Simulation summary

melt-quenched amorphous InGaZnO4 (quench rate 3 K/ps), Ga atom (with a share of the trapped electrons; neighbours O at 1.90, 1.91 and 1.93 Å; nearest metal Zn at 2.38 Å; 2.76 Å from the defect) at interstitial H (charge -1; as a hydroxyl; nearest metals Zn at 2.5 Å, Ga at 2.7 Å, Ga at 2.8 Å, Zn at 2.8 Å and In at 2.9 Å)
functional: HSE06 on r2SCAN geometries
remark: such values missed their lab check; a learned potential made the glass; metals trap two of the electrons, and in HSE06 such forms are almost never as stable as charge +1
⁷¹Ga NMR quadrupolar coupling parameter C_Q: -20.0 MHz
electric field gradient asymmetry parameter: 0.63